First-principles data

Task: estimate the DFT (PBE) result for YGaP2 (space group P3m1).
Answer: electron band mass 0.10 m_e

Task: estimate the DFT (PBEsol) result for ordered Sn0.3Si0.7 (space group I-4m2) (+1.5% [001] uniaxial strain).
Answer: DOS near EF (about ±0.2 eV) 0.168 states/eV per atom, E_strained − E_unstrained 1.427 meV atom⁻¹ and uniaxial tensile stress (negative in compression) 1.206 GPa

Task: estimate the PBE+D3 result for SrPbSn2O6 (space group I-42m).
Answer: formation energy -1.7 eV/atom

Q: What does rev-vdW-DF2 give for ordered Ta0.5Nb0.5WSe4 (space group Pmm2)?
A: The unit-cell parameter a is 3.373 Å, the unit-cell parameter b is 12.95 Å, the unit cell dimension c is 5.849 Å, the theoretical density is 8.274 g/cm3, the mean nearest-neighbour (NN) spacing is 2.572 Å and the minimum first-shell distance around Ta is 2.578 Å.

Q: What does DFT (PBE) give for BaSrFeBiSe6 (space group F-43m)?
A: The magnetic moment is 0.3 μB/atom.

Q: What does DFT-LDA give for InLiO (space group P4/mmm)?
A: The DOS near EF (about ±0.2 eV) is 0.157 states/eV per atom.

Task: estimate the DFT (PBEsol) result for RuIrSi4 (space group R-3m).
Answer: volume per atom 15 A^3/atom

Q: What does DFT-LDA give for L11 PtCu (space group R-3m) (+0.5% biaxial strain in the (0001) plane)?
A: The volume per atom is 13 A^3/atom.

Task: estimate the PET-MAD-S 1.6 (machine-learned potential) result for SrCd2As2 (space group P-3m1) (+1.2% (0001) biaxial strain).
Answer: frequency of the lowest Γ-point optical mode (negative values denote imaginary frequencies) 60.65 cm^-1

Task: estimate the r2SCAN meta-GGA result for HfZrTiSiO8 (space group P2) (-1% (100) biaxial strain) (remark: doubtful).
Answer: hole conductivity effective mass (directional harmonic mean) 2.712 m_e

Q: What does DFT (PBE) give for YAu2P2 (space group I4/mmm) (remark: without LO-TO splitting)?
A: The highest-frequency Γ mode without LO–TO splitting is 305 cm^-1.

Q: What does EAM (force field) give for Fe3Ni (space group Pm-3m) (fixed Fe3Pt cell)?
A: The bulk elastic modulus is 111 GPa.

Q: What does SevenNet-l3i5 (machine-learned potential) give for Mg3CdZn4O8 (space group Pm)?
A: The Hill-averaged shear modulus GH is 36.64 GPa and the Young's modulus (Voigt–Reuss–Hill average) is 99.62 GPa.

Task: estimate the DFT (PBEsol) result for Mn3C (space group Cmcm) (at 6 GPa) (remark: doubtful).
Answer: calculated electronic band gap 0.0 eV

Q: What does MS2 give for Mg5HgO6 (space group P2/m)?
A: The calculated min. direct gap is 1.649 eV.

Q: What does DFT (PBE) give for Ti3VWC5 (space group R3m) ([0001]–[1-100] shear strain: +1.5%)?
A: The DOS near EF (about ±0.2 eV) is 0.401 states/eV per atom, the E_strained − E_unstrained is 1.472 meV atom⁻¹ and the τ is 3.128 GPa.

Q: What does DFT (PBEsol) give for TaNbO5 (space group Pm) (remark: doubtful)?
A: The electron band mass is 0.54 m_e.

Task: estimate the DFT-LDA result for VBr2 (space group P-3m1) (remark: not the ground state).
Answer: calculated electronic band gap 0.8 eV

Q: What does DFT (PBEsol) give for a freestanding sheet of CrI3 (biaxial strain ε∥ = +3%)?
A: The magnetic moment is 0.8 μB/atom.

Q: What does HSE06 hybrid DFT give for ordered W0.5Mo0.5Se0.5TeS0.5 (space group P3m1) (+0.5% (0001) biaxial strain)?
A: The calculated electronic band gap is 0.9 eV.

Q: What does SCAN give for NiAl7 (space group P-6m2) (+1.5% biaxial strain in the (0001) plane)?
A: The DOS near EF (about ±0.2 eV) is 0.379 states/eV per atom.

Task: estimate the DFT (PBEsol) result for spinel CuRh2Se4 (remark: doubtful: the average over energy may be far from the value at the Fermi level itself, and can even change the other way).
Answer: DOS near EF (about ±0.4 eV) 0.439 states/eV per atom

In experiments on CdO (Fm-3m), the bulk modulus is 148 GPa (halite, static compression).
Q: What does CHGNet 0.3.0 (machine-learned potential) give for B1 CdO?
A: The bulk elastic modulus is 104 GPa.

In experiments on SiO2 (phase not stated), the density is 2.6 g/cm³ (not fused silica).
Q: What does DFT (PBEsol) give for SiO2 (space group Fddd)?
A: The unit-cell parameter a is 4.738 Å, the unit-cell parameter b is 9.484 Å, the unit cell dimension c is 14.80 Å, the theoretical density is 2.400 g/cm3, the mean nearest-neighbour (NN) spacing is 1.616 Å and the minimum first-shell distance around O is 1.611 Å.

In the lab, unstrained CuAlS2 (I-42d) shows an electron mass of 0.12 m_e (single crystal, exciton reflectivity analysis).
Q: What does DFT (PBE) give for chalcopyrite CuAlS2 (+4.5% [100] uniaxial strain)?
A: The electron band mass is 0.20 m_e.

Task: estimate the LAK result for CsCl-type AgZn (-1.5% (001) biaxial strain) (remark: doubtful).
Answer: E_strained − E_unstrained 2.668 meV atom⁻¹

Q: What does GFN1-xTB (tight binding) give for WMo3S3Se5 (space group P3m1) (remark: doubtful: it relaxed to a cell whose proportions differ from the given one's by over 8%)?
A: The hole conductivity effective mass (directional harmonic mean) is 1.161 m_e.

Q: What does DFT (PBEsol) give for calcite-type AlBO3 (space group R-3c) (+3% biaxial strain in the (0001) plane)?
A: The calculated min. direct gap is 5.686 eV.

Q: What does DFT (PBE) give for Pt2Ge3 (space group P-3m1)?
A: The theoretical density is 10.98 g/cm3, the mean nearest-neighbour (NN) spacing is 2.592 Å, the unit-cell parameter a is 4.173 Å, the unit cell dimension c is 6.095 Å and the mean Pt-site bond distance (CN = 11) is 2.963 Å.

Task: estimate the rev-vdW-DF2 result for thortveitite (Sc2Si2O7) (space group C2/m).
Answer: calculated electronic band gap 4.3 eV

Q: What does WC give for ScAlO3 (space group I4/mcm) (remark: doubtful)?
A: The hole conductivity effective mass (directional harmonic mean) is 1.086 m_e.

Q: What does r2SCAN+D3(BJ) give for Bi5Sb3Se12 (space group Pm)?
A: The volume per atom is 28 A^3/atom.